{"compound": "YPt3B", "space_group": "P4mm", "method": "r2SCAN", "yttrium 4d density of states at the Fermi energy per eV per yttrium atom": 0.19, "platinum 5d density of states at the Fermi energy per eV per platinum atom": 0.087, "boron 2p density of states at the Fermi energy per eV per boron atom": 0.12}
{"compound": "ScZrCo2", "space_group": "P4/mmm", "method": "r2SCAN", "scandium 3d density of states at the Fermi energy per eV per scandium atom": 0.28, "zirconium 4d density of states at the Fermi energy per eV per zirconium atom": 0.52, "cobalt 3d density of states at the Fermi energy per eV per cobalt atom": 0.16}